Relaxed structures from a DFT study of these cases:
- an O vacancy with added 2 H near the interface of Hf0.5Zr0.5O2/SiO2 on Si(001)
- an O vacancy near the interface of Hf0.5Zr0.5O2/SiO2 on Si(001)

They can include metastable forms and reference structures, such as a clean host or a free molecule. Learned potentials proposed many of the starting structures, and made any amorphous part.

A periodic cell (H6Hf17O129Si122Zr16, charge +2), relaxed in r2SCAN:
290
Lattice="10.8885 0 0 0 10.8885 0 1.0861 -0.355 38.0228" pbc="T T T"
O 2.845 2.729 0.099
O 8.314 8.104 0.179
Si 4.016 3.86 0.296
Si 9.443 9.272 0.297
Si 1.585 1.733 0.41
Si 1.991 7.053 0.407
Si 4.093 9.382 0.419
Si 7.195 6.969 0.514
Si 7.496 1.8 0.582
Si 9.168 3.574 0.606
Si 2.815 0.048 1.609
Si 0.228 8.149 1.562
Si 8.46 0.018 1.731
Si 5.656 2.779 1.657
Si 3.013 5.457 1.736
Si 5.621 8.191 1.747
Si 0.093 2.759 1.847
Si 8.301 5.379 1.804
Si 4.256 1.372 2.978
Si 9.773 6.786 3.009
Si 1.522 9.531 3.006
Si 1.545 4.147 3.079
Si 4.335 6.797 3.136
Si 7.017 9.564 3.059
Si 9.776 1.291 3.196
Si 6.916 4.097 3.163
Si 5.611 0.019 4.389
Si 2.915 2.728 4.382
Si 8.337 2.698 4.443
Si 0.2 5.479 4.449
Si 2.902 8.181 4.39
Si 8.389 8.156 4.377
Si 5.634 5.457 4.541
Si 0.244 10.83 4.5
Si 1.595 1.361 5.796
Si 6.969 1.352 5.785
Si 4.24 4.069 5.807
Si 9.719 4.079 5.782
Si 1.558 6.835 5.786
Si 7.046 6.824 5.813
Si 4.271 9.532 5.77
Si 9.723 9.486 5.8
Si 8.347 -0.018 7.116
Si 5.625 2.716 7.144
Si 11.088 2.714 7.138
Si 2.895 5.456 7.138
Si 5.647 8.177 7.143
Si 2.937 0.003 7.167
Si 8.379 5.435 7.171
Si 11.082 8.146 7.169
Si 9.704 1.341 8.479
Si 4.301 1.364 8.529
Si 1.548 4.097 8.498
Si 6.99 4.064 8.506
Si 4.279 6.791 8.493
Si 9.735 6.79 8.542
Si 1.556 9.514 8.508
Si 7.013 9.533 8.508
Si 11.043 -0.035 9.84
Si 2.937 2.762 9.844
Si 5.679 0.01 9.875
Si 8.339 2.683 9.859
Si 5.628 5.424 9.861
Si 11.083 5.419 9.894
Si 2.935 8.158 9.86
Si 8.358 8.162 9.876
Si 1.546 1.363 11.095
Si 9.681 4.047 11.211
Si 1.571 6.796 11.225
Si 6.976 6.795 11.206
Si 4.334 9.519 11.197
Si 7.016 1.339 11.296
Si 4.3 4.079 11.277
Si 9.692 9.519 11.273
Si 2.945 0.057 12.417
Si 11.061 2.634 12.481
Si 8.312 5.427 12.556
Si 2.947 5.483 12.611
Si 11.092 8.148 12.58
Si 5.674 8.164 12.609
Si 8.321 -0.056 12.707
Si 5.659 2.704 12.665
Si 1.535 4.023 13.772
Si 1.649 9.569 13.766
Si 4.271 1.276 13.94
Si 9.702 6.771 13.904
Si 9.773 1.29 13.97
Si 6.991 4.105 14.031
Si 4.259 6.892 14.015
Si 6.982 9.456 14.144
Si 2.631 2.468 15.101
Si 10.901 5.166 15.086
Si 0.557 0.141 15.203
Si 8.703 2.959 15.19
Si 3.285 8.714 15.199
Si 5.08 10.36 15.248
Si 5.83 5.758 15.313
Si 8.212 7.806 15.411
O 1.55 1.363 15.634
O 9.811 4.071 15.735
O 7.039 6.74 15.835
H 0.759 5.834 16.18
O 8.093 2.205 16.528
O 3.081 3.167 16.513
O 11.283 10.236 16.649
H 5.35 -0.107 16.656
O 5.011 5.403 16.702
O 2.504 8.518 16.675
O 8.973 8.104 16.866
Si 1.381 9.301 17.546
Si 7.783 2.765 17.995
Si 2.517 3.323 18.008
O 6.429 3.642 17.955
O 1.012 3.984 18.036
Si 5.202 4.679 18.11
O 10.004 5.938 18.077
Si 9.805 7.544 18.125
O 11.25 8.26 18.291
O 9.151 3.494 18.52
Si 10.454 4.475 18.605
O 3.758 4.165 18.69
O 2.209 10.148 18.685
O 2.407 1.915 18.786
O 7.342 1.596 19.011
O 5.792 5.669 19.284
O 8.938 7.858 19.521
Si 2.049 0.586 19.601
O 11.335 0.588 19.967
O 6.31 10.226 20.047
O 10.715 4.623 20.216
O 8.828 -0.004 20.303
Si 7.322 0.605 20.251
Si 6.246 5.353 20.782
Si 10.272 -0.079 20.93
O 2.867 0.592 21.005
O 7.701 4.507 21.046
H 7.49 3.555 21.127
Si 9.128 8.154 21.077
O 10.413 9.164 21.287
Hf 5.877 8.926 21.412
O 5.211 4.319 21.489
O 6.444 6.798 21.465
O 7.074 1.354 21.664
O 3.145 5.891 21.719
O 4.032 8.345 21.853
Zr 9.997 4.75 21.962
O 9.349 6.791 21.972
O 7.879 8.77 21.982
O 2.829 3.249 22.275
Si 3.817 4.517 22.255
O 1.435 7.842 22.266
Si 2.92 7.323 22.434
O 10.533 0.35 22.465
H 10.214 2.851 22.465
O 5.268 10.456 22.655
Hf 3.18 1.167 22.872
O 11.477 5.085 23.182
Zr 11.537 9.37 23.328
Zr 7.642 6.852 23.386
O 2.474 10.082 23.439
Hf 6.53 0.995 23.6
O 4.905 2.115 23.638
O 1.524 1.857 23.755
O 6.521 5.218 23.788
O 3.821 4.775 23.895
O 8.933 5.045 23.921
O 8.376 2.114 23.994
O 5.877 7.796 23.986
Hf 10.385 1.669 24.099
O 3.323 7.365 24.094
Hf 1.882 3.873 24.271
Zr 4.411 9.37 24.262
O 11.48 7.925 24.795
O 10.692 -0.183 24.869
Zr 10.458 6.095 24.934
O 8.784 7.581 24.867
O 6.289 10.253 24.917
Zr 7.516 3.758 25.015
Hf 5.052 6.077 24.988
O 3.763 0.443 25.16
O 10.991 3.273 25.305
O 6.584 1.791 25.607
O 1.439 5.568 25.593
O 5.618 4.182 25.847
O 2.726 3.087 25.943
Zr 4.619 2.351 26.049
Hf 2.19 7.415 26.109
O 3.748 8.853 26.152
O 6.733 6.371 26.314
O 3.819 6.14 26.561
O 8.648 9.809 26.617
O 9.782 6.072 26.749
Zr 6.816 -0.208 26.838
O 1.484 0.888 26.95
O 8.02 3.829 26.912
Hf 8.301 7.676 26.911
Hf 10.532 10.534 26.914
O 1.27 9.201 26.978
O 9.948 1.585 27.053
Zr 3.017 10.544 27.051
Hf 0.939 2.82 27.264
O 4.815 0.764 27.458
O 6.535 8.825 27.652
Zr 6.49 4.952 27.875
O 5.021 3.368 28.111
O 1.936 6.99 28.145
O 7.373 1.146 28.247
O 9.922 7.983 28.204
O 10.402 4.014 28.289
O 2.321 3.806 28.389
Hf 8.886 2.581 28.469
Zr 3.304 5.577 28.58
O 7.967 6.232 28.598
Hf 9.901 5.919 28.935
O 5.213 6.352 28.916
O 2.759 9.788 29.013
O 10.597 10.425 28.966
Zr 11.685 8.583 29.127
Zr 5.681 1.82 29.313
O 0.904 1.953 29.403
O 7.28 3.526 29.443
Hf 5.782 8.309 29.494
O 5.483 10.493 29.783
O 3.753 1.534 29.924
O 11.11 6.95 30.224
O 9.26 1.969 30.346
Hf 2.366 2.983 30.307
O 2.986 5.085 30.455
O 7.373 8.168 30.49
Hf 3.668 10.407 30.639
Zr 10.882 0.568 30.715
O 9.518 4.764 30.817
O 4.407 8.48 30.953
O 11.712 9.415 31.022
O 5.801 2.615 31.304
Zr 7.892 3.321 31.513
O 1.975 0.917 31.66
O 1.02 3.747 31.685
Si 10.553 4.558 32.045
Si 7.702 8.43 32.057
O 3.445 3.364 32.197
O 7.054 5.025 32.15
O 2.386 7.246 32.345
O 9.164 7.868 32.306
Hf 11.153 7.905 32.304
O 7.471 9.994 32.349
O 9.857 0.209 32.395
Si 4.816 2.635 32.615
Zr 2.501 5.21 32.596
O 7.731 1.74 32.675
O 11.208 5.849 32.742
O 3.194 9.869 32.75
O 4.29 1.113 32.913
O 6.481 7.655 32.891
Si 8.363 0.298 33.016
Si 2.755 0.515 33.069
O 9.726 3.625 33.12
O 4.714 5.989 33.053
Hf 4.042 7.984 33.083
Si 6.362 5.995 33.216
O 5.43 3.35 33.934
O 11.168 8.782 34.052
O 1.923 0.811 34.374
O 2.425 5.247 34.529
O 8.193 0.1 34.62
O 7.176 5.861 34.607
Si 9.961 3.461 34.805
O 3.387 7.656 34.908
O 11.491 2.905 35.106
O 8.756 2.53 35.294
O 9.627 4.941 35.338
O 9.237 7.496 35.324
O 3.465 2.578 35.371
Si 1.939 1.984 35.521
Si 5.09 2.838 35.479
Si 10.722 8.183 35.489
O 6.168 1.604 35.606
Si 8.478 6.084 35.58
Si 2.417 6.498 35.572
Si 7.777 1.274 35.66
O 11.795 7.015 35.806
O 5.417 3.85 36.705
O 10.789 9.26 36.715
O 1.852 1.289 36.971
O 2.842 5.911 37.01
O 8.153 0.811 37.139
O 7.863 5.996 37.069
H 5.826 9.591 37.224
H 10.714 3.625 37.281
O 4.096 7.889 37.959

A periodic cell (H6Hf17O129Si122Zr16, charge +2), relaxed in r2SCAN:
290
Lattice="10.8885 0 0 0 10.8885 0 1.0861 -0.355 38.0228" pbc="T T T"
O 2.869 2.718 0.106
O 8.34 8.093 0.183
Si 4.04 3.85 0.3
Si 9.468 9.262 0.294
Si 1.61 1.722 0.414
Si 2.018 7.044 0.411
Si 4.122 9.37 0.424
Si 7.221 6.958 0.516
Si 7.522 1.789 0.582
Si 9.195 3.563 0.607
Si 2.843 0.039 1.612
Si 0.255 8.141 1.564
Si 8.488 0.009 1.732
Si 5.684 2.77 1.659
Si 3.041 5.448 1.741
Si 8.33 5.37 1.805
Si 5.65 8.18 1.753
Si 0.12 2.751 1.852
Si 4.286 1.363 2.981
Si 9.802 6.778 3.011
Si 1.551 9.522 3.009
Si 1.575 4.138 3.084
Si 4.364 6.786 3.142
Si 7.047 9.555 3.063
Si 9.804 1.281 3.2
Si 6.946 4.088 3.164
Si 5.643 0.012 4.393
Si 2.947 2.719 4.388
Si 8.367 2.691 4.446
Si 8.421 8.148 4.382
Si 2.932 8.174 4.394
Si 5.668 5.447 4.545
Si 0.231 5.473 4.453
Si 0.275 10.822 4.503
Si 7.001 1.346 5.788
Si 1.627 1.351 5.801
Si 4.275 4.058 5.813
Si 9.751 4.072 5.785
Si 1.589 6.828 5.791
Si 7.079 6.815 5.817
Si 4.303 9.524 5.774
Si 9.756 9.478 5.806
Si 8.381 -0.021 7.117
Si 0.233 2.708 7.139
Si 2.931 5.45 7.139
Si 5.68 8.17 7.145
Si 2.97 -0.006 7.174
Si 5.659 2.705 7.154
Si 8.414 5.428 7.177
Si 0.228 8.14 7.176
Si 9.74 1.336 8.483
Si 4.336 1.351 8.541
Si 1.586 4.09 8.496
Si 7.025 4.056 8.513
Si 4.312 6.786 8.499
Si 1.592 9.506 8.519
Si 7.047 9.529 8.505
Si 9.771 6.784 8.551
Si 11.079 -0.037 9.847
Si 2.97 2.756 9.848
Si 5.713 -0.01 9.886
Si 8.377 2.676 9.866
Si 5.663 5.42 9.866
Si 11.131 5.414 9.895
Si 2.972 8.15 9.874
Si 8.392 8.168 9.874
Si 1.584 1.358 11.104
Si 9.731 4.044 11.207
Si 1.613 6.785 11.241
Si 7.008 6.806 11.201
Si 4.372 9.5 11.223
Si 7.052 1.324 11.297
Si 4.332 4.075 11.278
Si 9.728 9.518 11.277
Si 2.987 0.055 12.429
Si 11.101 2.63 12.492
Si 8.372 5.454 12.521
Si 2.992 5.473 12.636
Si 5.703 8.134 12.649
Si 11.131 8.149 12.582
Si 8.355 -0.065 12.719
Si 5.691 2.693 12.652
Si 1.577 4.013 13.79
Si 1.69 9.562 13.772
Si 7.048 4.124 13.95
Si 9.74 6.783 13.91
Si 4.31 1.278 13.957
Si 9.805 1.289 13.979
Si 4.298 6.853 14.086
Si 7.017 9.446 14.163
Si 2.664 2.456 15.129
Si 8.733 3.007 15.133
Si 10.946 5.182 15.084
Si 0.585 0.131 15.203
Si 3.319 8.71 15.221
Si 5.91 5.685 15.336
Si 5.116 10.356 15.259
Si 8.242 7.796 15.434
O 1.588 1.339 15.651
O 9.845 4.09 15.713
O 7.081 6.714 15.849
H 0.791 5.853 16.184
O 8.008 2.337 16.448
O 3.111 3.138 16.55
O 11.28 10.214 16.64
H 5.384 -0.113 16.669
O 5.242 5.147 16.741
O 2.534 8.54 16.7
O 8.98 8.09 16.904
Si 1.379 9.296 17.552
Si 7.866 2.69 17.992
Si 2.54 3.318 18.041
O 1.057 4.018 18.038
O 10.016 5.915 18.088
Si 9.825 7.517 18.149
Si 5.301 4.541 18.215
O 6.423 3.364 18.307
O 11.271 8.233 18.29
O 9.212 3.457 18.491
Si 10.492 4.464 18.626
O 3.802 4.122 18.735
O 2.157 10.16 18.708
O 7.716 1.293 18.799
O 2.355 1.92 18.827
O 5.912 5.591 19.314
Si 1.942 0.593 19.619
O 8.992 7.827 19.568
O 11.19 0.586 19.899
O 6.416 10.17 19.976
Si 7.324 0.6 20.158
O 10.739 4.587 20.232
Si 6.385 5.296 20.83
O 8.71 0.246 20.915
Si 10.27 -0.019 21.041
O 2.724 0.574 21.042
Si 9.189 8.099 21.132
H 6.152 2.381 21.169
O 7.857 4.72 21.199
Hf 5.927 8.85 21.341
O 10.387 9.215 21.311
O 6.67 1.579 21.356
O 5.292 4.229 21.483
O 6.323 6.777 21.51
O 3.258 5.884 21.702
Zr 9.823 4.642 21.899
O 4.074 8.384 21.951
O 7.885 8.675 21.97
O 9.483 6.805 22.081
O 2.843 3.251 22.244
Si 3.884 4.482 22.243
O 1.492 7.841 22.217
Si 2.964 7.297 22.43
O 10.808 0.363 22.502
H 10.233 2.784 22.473
O 5.49 10.346 22.624
Hf 3.122 1.186 22.897
O 11.384 5.024 23.193
Zr 7.632 6.76 23.348
Zr 0.709 9.347 23.316
O 4.923 2.051 23.515
O 2.53 10.067 23.467
Hf 6.525 0.952 23.657
O 1.531 1.902 23.805
O 6.485 5.159 23.81
O 8.34 2.022 23.908
O 3.838 4.736 23.887
O 8.889 4.986 23.961
Hf 10.395 1.66 24.133
O 3.325 7.313 24.093
O 5.897 7.734 24.053
Hf 1.858 3.924 24.242
Zr 4.454 9.305 24.2
O 8.746 7.53 24.846
O 11.483 7.916 24.769
O 10.668 -0.208 24.866
Zr 10.441 6.087 24.865
Zr 7.49 3.722 25.008
Hf 5.047 6.047 25.013
O 6.255 10.242 24.957
O 3.763 0.495 25.158
O 10.976 3.248 25.326
O 6.537 1.776 25.575
O 1.426 5.565 25.565
O 2.712 3.106 25.948
O 5.604 4.153 25.878
Zr 4.577 2.352 26.119
Hf 2.178 7.396 26.099
O 3.74 8.842 26.092
O 6.726 6.323 26.343
O 3.8 6.127 26.577
O 8.627 9.77 26.616
O 9.795 6.058 26.719
O 1.474 0.867 26.939
O 8.007 3.779 26.904
Hf 8.307 7.623 26.887
Hf 10.511 10.498 26.908
Zr 6.789 10.62 26.884
O 9.934 1.55 27.036
O 1.263 9.178 26.961
Zr 3.011 10.522 27.003
Hf 0.945 2.8 27.252
O 4.803 0.723 27.477
O 6.519 8.774 27.666
Zr 6.494 4.912 27.892
O 5.016 3.314 28.129
O 1.912 6.964 28.137
O 7.369 1.112 28.245
O 9.925 7.963 28.191
O 10.4 3.983 28.278
O 2.321 3.789 28.397
Hf 8.89 2.551 28.461
Zr 3.289 5.566 28.588
O 7.984 6.186 28.598
Hf 9.921 5.897 28.91
O 5.213 6.311 28.929
O 2.766 9.758 28.98
O 10.596 10.405 28.965
Zr 11.684 8.566 29.117
Zr 5.686 1.772 29.341
O 0.914 1.929 29.408
O 7.285 3.49 29.447
Hf 5.782 8.264 29.509
O 5.482 10.459 29.794
O 3.757 1.504 29.942
O 11.107 6.938 30.221
O 9.265 1.939 30.34
Hf 2.374 2.961 30.313
O 2.98 5.07 30.464
O 7.379 8.139 30.496
Hf 3.646 10.369 30.623
Zr 10.891 0.548 30.713
O 9.534 4.736 30.811
O 4.394 8.444 30.949
O 11.746 9.397 31.014
O 5.813 2.589 31.316
Zr 7.907 3.301 31.512
O 1.987 0.896 31.668
O 1.031 3.72 31.695
Si 10.565 4.537 32.042
Si 7.714 8.41 32.06
O 3.461 3.348 32.199
O 7.065 5.005 32.152
O 9.178 7.855 32.31
Hf 11.169 7.887 32.296
O 9.871 0.183 32.395
O 2.395 7.226 32.356
O 7.483 9.976 32.351
Si 4.828 2.618 32.626
Zr 2.51 5.189 32.603
O 7.751 1.722 32.677
O 11.219 5.831 32.736
O 3.212 9.851 32.749
O 4.302 1.102 32.942
O 6.492 7.636 32.896
Si 8.378 0.278 33.018
Si 2.772 0.497 33.074
O 9.738 3.609 33.122
O 4.727 5.971 33.06
Hf 4.053 7.965 33.088
Si 6.375 5.975 33.22
O 5.446 3.34 33.941
O 11.188 8.758 34.049
O 1.94 0.791 34.381
O 2.435 5.23 34.538
O 8.207 0.083 34.623
O 7.194 5.843 34.61
Si 9.977 3.445 34.806
O 3.4 7.64 34.914
O 11.507 2.887 35.109
O 8.773 2.514 35.298
O 9.645 4.925 35.341
O 9.254 7.481 35.325
O 3.481 2.566 35.379
Si 1.957 1.967 35.524
Si 5.107 2.825 35.484
Si 10.739 8.167 35.488
O 6.185 1.591 35.613
Si 8.496 6.068 35.582
Si 2.431 6.483 35.578
Si 7.794 1.259 35.663
O 11.81 7 35.817
O 5.437 3.839 36.708
O 10.807 9.248 36.712
O 1.873 1.277 36.978
O 2.863 5.9 37.017
O 8.174 0.797 37.143
O 7.884 5.985 37.073
H 5.858 9.578 37.23
H 10.744 3.614 37.284
O 4.126 7.877 37.963

A periodic cell (H6Hf17O129Si122Zr16, charge +1, net moment 1 μB), relaxed in r2SCAN:
290
Lattice="10.8885 0 0 0 10.8885 0 1.0861 -0.355 38.0228" pbc="T T T"
O 2.883 2.716 0.135
O 8.351 8.095 0.205
Si 4.049 3.853 0.309
Si 9.479 9.266 0.292
Si 1.616 1.725 0.421
Si 2.027 7.042 0.401
Si 4.136 9.37 0.427
Si 7.228 6.961 0.519
Si 7.531 1.792 0.58
Si 9.209 3.564 0.613
Si 2.854 0.037 1.612
Si 0.268 8.141 1.558
Si 8.5 0.011 1.731
Si 5.697 2.772 1.663
Si 3.047 5.451 1.742
Si 8.339 5.369 1.806
Si 5.661 8.181 1.761
Si 0.13 2.749 1.863
Si 4.301 1.358 2.979
Si 9.818 6.774 3.006
Si 1.566 9.516 3.007
Si 1.589 4.135 3.087
Si 4.375 6.783 3.143
Si 7.063 9.553 3.064
Si 9.816 1.275 3.203
Si 6.96 4.084 3.167
Si 5.657 0.007 4.393
Si 2.962 2.712 4.386
Si 8.381 2.685 4.447
Si 8.438 8.142 4.379
Si 2.945 8.168 4.394
Si 5.68 5.442 4.545
Si 0.244 5.469 4.452
Si 0.29 10.814 4.501
Si 1.644 1.341 5.798
Si 7.017 1.337 5.787
Si 4.292 4.048 5.811
Si 9.768 4.063 5.783
Si 1.605 6.819 5.789
Si 7.096 6.807 5.814
Si 4.32 9.515 5.772
Si 9.774 9.467 5.803
Si 8.399 -0.032 7.113
Si 0.25 2.696 7.135
Si 2.948 5.439 7.136
Si 5.698 8.159 7.141
Si 2.988 -0.017 7.171
Si 5.676 2.695 7.152
Si 8.431 5.417 7.174
Si 0.246 8.128 7.174
Si 4.356 1.337 8.536
Si 9.76 1.321 8.478
Si 7.046 4.042 8.51
Si 1.606 4.075 8.491
Si 4.333 6.772 8.493
Si 9.791 6.768 8.546
Si 1.613 9.49 8.515
Si 7.067 9.516 8.5
Si 11.101 -0.053 9.84
Si 2.991 2.741 9.841
Si 5.733 -0.026 9.881
Si 8.398 2.658 9.861
Si 5.684 5.404 9.86
Si 11.15 5.396 9.89
Si 2.994 8.133 9.87
Si 8.413 8.152 9.867
Si 1.609 1.339 11.095
Si 9.755 4.021 11.201
Si 1.637 6.764 11.234
Si 7.032 6.789 11.193
Si 4.396 9.48 11.219
Si 7.074 1.305 11.291
Si 4.354 4.057 11.271
Si 9.752 9.498 11.269
Si 3.009 0.034 12.422
Si 11.128 2.606 12.484
Si 8.393 5.431 12.51
Si 5.711 2.674 12.644
Si 3.017 5.453 12.63
Si 5.73 8.113 12.643
Si 11.154 8.126 12.573
Si 8.378 -0.088 12.708
Si 1.608 3.984 13.782
Si 1.717 9.536 13.761
Si 4.335 1.256 13.948
Si 7.069 4.104 13.938
Si 9.768 6.753 13.895
Si 9.833 1.259 13.964
Si 4.327 6.829 14.079
Si 7.051 9.418 14.156
Si 2.688 2.425 15.13
Si 8.756 2.977 15.109
Si 10.976 5.151 15.072
Si 0.606 0.093 15.198
Si 3.354 8.693 15.209
Si 5.151 10.335 15.246
Si 5.929 5.656 15.338
Si 8.276 7.76 15.425
O 1.605 1.308 15.627
O 9.872 4.057 15.678
O 7.104 6.689 15.831
H 0.832 5.818 16.166
O 8.022 2.3 16.404
O 3.128 3.09 16.553
O 11.31 10.174 16.628
H 5.413 -0.132 16.654
O 5.255 5.125 16.735
O 2.586 8.533 16.686
O 9.032 8.036 16.877
Si 1.414 9.26 17.548
Si 7.872 2.628 17.958
O 1.068 3.939 18.037
O 10.06 5.838 18.022
Si 2.559 3.258 18.053
Si 9.881 7.438 18.116
O 6.425 3.303 18.247
Si 5.319 4.495 18.208
O 11.328 8.152 18.235
O 9.216 3.398 18.453
Si 10.501 4.396 18.623
O 7.72 1.215 18.718
O 3.818 4.084 18.721
O 2.163 10.118 18.716
O 2.401 1.857 18.832
O 5.948 5.524 19.304
O 9.069 7.728 19.528
Si 1.953 0.547 19.647
O 11.2 0.569 19.896
O 6.413 10.104 19.863
Si 7.318 0.527 20.088
O 10.718 4.538 20.221
O 8.706 0.18 20.834
Si 6.369 5.247 20.846
Si 10.261 -0.05 21.024
O 2.714 0.511 21.07
H 6.042 2.24 21.078
Si 9.261 8.025 21.092
O 7.851 4.703 21.218
O 6.699 1.55 21.256
Hf 5.965 8.79 21.268
O 10.416 9.187 21.256
O 5.257 4.202 21.475
O 6.271 6.722 21.511
O 3.297 5.923 21.723
Zr 9.82 4.622 21.917
O 7.931 8.556 21.868
O 4.081 8.468 21.976
O 9.563 6.763 22.073
O 1.509 7.871 22.22
O 2.789 3.287 22.273
Si 3.867 4.487 22.265
Si 2.986 7.341 22.443
O 10.739 0.347 22.5
H 10.212 2.761 22.465
O 5.909 10.182 22.595
Hf 3.083 1.131 22.95
O 11.374 5.016 23.196
O 4.915 1.983 23.281
Zr 7.626 6.756 23.326
Zr 11.538 9.333 23.337
Hf 6.507 0.957 23.604
O 2.416 10.077 23.602
O 1.479 1.923 23.844
O 6.466 5.158 23.832
O 8.307 2.042 23.919
O 3.844 4.734 23.911
O 8.876 4.973 23.954
O 5.944 7.722 24.037
Hf 10.364 1.68 24.135
O 3.326 7.324 24.096
Zr 4.463 9.383 24.138
Hf 1.852 3.931 24.242
O 8.74 7.52 24.839
O 11.442 7.906 24.78
O 10.595 -0.19 24.874
Zr 10.428 6.061 24.882
Zr 7.442 3.731 25.022
Hf 5.039 6.106 25.013
O 6.148 10.332 25.022
O 3.668 0.696 25.241
O 10.924 3.301 25.337
O 6.425 1.874 25.516
O 1.42 5.595 25.568
O 5.571 4.226 25.944
O 2.657 3.175 25.993
Hf 2.167 7.45 26.08
O 3.695 8.905 26.079
Zr 4.53 2.428 26.217
O 6.703 6.375 26.374
O 3.789 6.19 26.592
O 8.58 9.79 26.62
O 9.765 6.073 26.739
O 7.964 3.803 26.931
Hf 8.29 7.648 26.872
Hf 10.468 10.536 26.908
Zr 2.979 10.579 26.949
Zr 6.73 10.632 26.91
O 1.395 0.908 26.967
O 9.877 1.588 27.039
O 1.215 9.219 26.956
Hf 0.898 2.843 27.234
O 4.784 0.764 27.524
O 6.489 8.797 27.694
Zr 6.462 4.956 27.905
O 1.874 6.997 28.131
O 4.968 3.363 28.195
O 9.901 7.992 28.194
O 7.329 1.148 28.251
O 10.362 4.01 28.303
O 2.266 3.828 28.42
Hf 8.851 2.586 28.463
Zr 3.251 5.601 28.569
O 7.961 6.213 28.622
Hf 9.895 5.935 28.91
O 5.176 6.345 28.954
O 2.736 9.79 28.966
O 10.552 10.433 28.98
Zr 11.666 8.606 29.098
Zr 5.661 1.788 29.365
O 0.885 1.96 29.451
O 7.252 3.514 29.474
Hf 5.751 8.284 29.522
O 5.446 10.482 29.822
O 3.73 1.53 29.975
O 11.081 6.984 30.234
Hf 2.354 2.996 30.317
O 9.227 1.963 30.356
O 2.96 5.114 30.468
O 7.352 8.167 30.513
Hf 3.59 10.388 30.611
Zr 10.866 0.579 30.71
O 9.515 4.761 30.837
O 4.361 8.468 30.966
O 11.759 9.434 31.011
O 5.803 2.599 31.348
Zr 7.891 3.324 31.512
O 1.968 0.923 31.696
O 1.023 3.759 31.716
Si 10.552 4.569 32.058
Si 7.695 8.451 32.068
O 3.453 3.389 32.208
O 7.057 5.034 32.169
O 9.163 7.908 32.326
Hf 11.155 7.921 32.273
O 9.86 0.203 32.413
O 2.377 7.263 32.369
O 7.459 10.016 32.361
Si 4.81 2.65 32.645
Zr 2.495 5.226 32.585
O 7.751 1.763 32.717
O 11.201 5.869 32.746
O 3.207 9.884 32.772
O 6.483 7.673 32.917
Si 8.369 0.309 33.025
O 4.281 1.15 33.004
Si 2.76 0.526 33.09
O 9.744 3.634 33.149
O 4.718 6.005 33.067
Hf 4.04 8 33.082
Si 6.364 6.009 33.225
O 5.431 3.377 33.962
O 11.191 8.769 34.053
O 1.93 0.811 34.406
O 2.426 5.247 34.533
O 8.2 0.1 34.635
O 7.185 5.873 34.622
Si 9.976 3.466 34.818
O 3.395 7.664 34.925
O 11.503 2.91 35.145
O 8.78 2.532 35.331
O 9.254 7.498 35.345
O 3.475 2.591 35.42
O 9.638 4.941 35.37
Si 1.952 1.987 35.539
Si 5.102 2.849 35.492
Si 10.745 8.177 35.483
O 6.184 1.618 35.632
Si 8.489 6.088 35.585
Si 2.431 6.498 35.567
Si 7.792 1.278 35.667
O 11.811 7.014 35.841
O 5.437 3.854 36.728
O 10.808 9.258 36.717
O 1.872 1.289 36.997
O 2.87 5.907 37.01
O 7.878 6.003 37.082
O 8.166 0.803 37.15
H 5.875 9.578 37.236
H 10.773 3.626 37.301
O 4.143 7.875 37.973
